First-principles data

Hf6Sb2As, (10-10)-oriented film, ca. 13 Å thick, in the ordered crystal's own setting; HISS; near-Fermi-level density of states (DOS, window half-width ≈ 0.2 eV): 0.417 states/eV per atom
ordered NiTe0.5Se1.5 in #166, ultrathin sheet, 1-layer; LDA (remark: doubtful); near-Fermi-level density of states (DOS, window half-width ≈ 0.2 eV): 0.526 states/eV per atom
MgZrPd2 in P4/mmm, (110) surface, 4.5 Å film; GGA-PBEsol; near-Fermi-level density of states (DOS, window half-width ≈ 0.2 eV): 0.588 states/eV per atom
MgIn8 in #139, (001) face, d_slab = 7.3 Å; r²SCAN (remark: doubtful); near-Fermi-level density of states (DOS, window half-width ≈ 0.2 eV): 0.157 states/eV per atom
Sc3Zr in P4/mmm; HSEsol; near-Fermi-level density of states (DOS, window half-width ≈ 0.2 eV): 1.089 states/eV per atom; average vF: 2.841 10⁵ m/s
FeCoZn in I4mm, (110) surface, 10.1 Å film; HSE; near-Fermi-level density of states (DOS, window half-width ≈ 0.2 eV): 0.230 states/eV per atom; spin polarization around the Fermi energy: 7.06 %; largest atomic spin magnetic moment: 3.262 μ_B
Sc4Zr5 in #139, (110) face, d_slab = 20.2 Å; HISS; near-Fermi-level density of states (DOS, window half-width ≈ 0.2 eV): 0.909 states/eV per atom
Ti4PtZn in #123, (101) face, d_slab = 8.9 Å; r²SCAN; near-Fermi-level density of states (DOS, window half-width ≈ 0.2 eV): 0.935 states/eV per atom
ThSi2-type YSi2 in I41/amd, (110) surface, 11.1 Å film; rev-vdW-DF2; near-Fermi-level density of states (DOS, window half-width ≈ 0.2 eV): 0.480 states/eV per atom
ScMnPt2 in #139, (100) face, d_slab = 4.1 Å; vdW-DF; near-Fermi-level density of states (DOS, window half-width ≈ 0.2 eV): 0.586 states/eV per atom; spin polarization around the Fermi energy: -24.07 %; largest atomic spin magnetic moment: 4.342 μ_B
ZrInSeS in R3m, (11-20) surface, 7.2 Å film; r2SCAN+SOC; near-Fermi-level density of states (DOS, window half-width ≈ 0.2 eV): 0.401 states/eV per atom
IrRh2NiAl4 in #166, (10-10) face, d_slab = 3.6 Å; GGA-PBEsol; near-Fermi-level density of states (DOS, window half-width ≈ 0.2 eV): 0.355 states/eV per atom
Nb3Mo2Ru, (010)-oriented film, roughly 14 Å in thickness, corresponding to a {110} face of the cubic parent; rev-vdW-DF2 (remark: doubtful); near-Fermi-level density of states (DOS, window half-width ≈ 0.2 eV): 0.722 states/eV per atom
BaCuSi in #129, (100) face, d_slab = 10.4 Å; rev-vdW-DF2; near-Fermi-level density of states (DOS, window half-width ≈ 0.2 eV): 0.467 states/eV per atom
BaCu2Si in #194, (10-10) face, d_slab = 3.6 Å; optB88-vdW (remark: doubtful); near-Fermi-level density of states (DOS, window half-width ≈ 0.2 eV): 0.382 states/eV per atom
Ta3Mo4, (001)-oriented film, ~11 Å slab cut parallel to {100} of the cubic parent structure, with Nb occupying the outermost Mo sites; MS-PBEl; near-Fermi-level density of states (DOS, window half-width ≈ 0.2 eV): 1.096 states/eV per atom